GaN, Fe–Be defect pair (Fe<sub>Ga</sub>–Be<sub>i</sub>), charge +2, Cs symmetry, local vibrational mode: the 3rd highest of 5, in a phonon gap
functional: r²SCAN
mode kinetic energy fraction on the defect Be: 0.45
normalized kinetic energy distribution (KED) weight in the mode for a neighboring N atom 1.66 Å away from the defect's Be: 0.12
fraction of the mode's kinetic energy on an N atom 1.68 Å from the defect's Be (larger fraction of 2 such atoms): 0.10
KE(N)/KE(mode) for N at 1.68 Å from defect Be (lower ratio of 2 such atoms): 0.09
kinetic energy fraction of the mode localized on the larger contributor of the 2 Ga neighbors at 2.27 Å from the defect Be: 0.04
mode KE fraction on one Ga (2.26 Å from defect Be): 0.03

4H-SiC, vanadium on the Si site paired with the H interstitial, 4H polytype, charge -1, nearly C3v symmetry, local vibrational mode: the 2nd highest of 3
functional: r²SCAN
mode kinetic energy fraction on the defect H: 0.92
angle of the mode eigenvector to the crystallographic c axis at the defect's hydrogen atom: 88 degrees

InP, Be–Si defect pair (BeIn–SiIn), charge 0, Cs symmetry, local vibrational mode: the 7th highest of 12 found about its light atoms, mostly of atoms other than the defect's Be and Si, in a phonon gap
functional: r²SCAN
remark: further local modes may be missing; the cell may be too small
mode KE fraction on one P at 2.24 Å from defect Be (lower of 2 values): 0.07
mode kinetic energy fraction on the defect Be: 0.04